| formula | system | theory | remark | result |
|---|---|---|---|---|
| isolated slab with 6 metal-atom layers built from bulk P42/nmc Hf0.5Zr0.5O2 in the (101) orientation | indexed on a 3.6 × 3.6 × 5.2 Å cell, Hf and Zr in alternate planes, bare, doped with 2 La for Hf and 1 O vacancy per 45 Å² cell, dopants in the second cation layer | r²SCAN+rVV10 | not checked against measurements; the doped film is only metastable | La dopant formation energy with hexagonal La2O3 as source and monoclinic HfO2 as sink -0.381 eV per La; change in the vacuum level difference across the slab relative to the undoped slab (surface closer to the dopants minus surface farther away) -1.30 eV |
| isolated slab with 6 metal-atom layers built from bulk P21/c HfO2 in the (-111) orientation | bare, doped with 1 La for Hf and 1 interstitial H per 44 Å² cell, dopants in the middle layers | one-shot HSE06 on r²SCAN+rVV10 orbitals and geometries | not checked against measurements | dissolution energy of hexagonal La2O3 together with H2O (displaced host cations form monoclinic HfO2) 1.153 eV per La |
| isolated slab with 6 metal-atom layers built from bulk P21/c ZrO2 in the (-111) orientation | bare, defects per 44 Å²: 2 La on Zr and 1 V_O, dopant position: middle layers | r²SCAN on r²SCAN+rVV10 geometries | not checked against measurements | La dopant formation energy with hexagonal La2O3 as source and monoclinic ZrO2 as sink 0.933 eV per La; absolute difference in vacuum-level step between the doped and undoped films 0.34 eV |